DFT results

Ta<sub>3</sub>W (R-3m, #166)
functional: r2SCAN
average interband contribution to Im(ε) in the 800–2500 nm range: 12

Cs<sub>6</sub>H<sub>2</sub>BrF<sub>3</sub> (C2/m, #12)
functional: HSE06
computed direct band gap: 4.44 eV
computed E<sub>g</sub>^SOC: 4.36 eV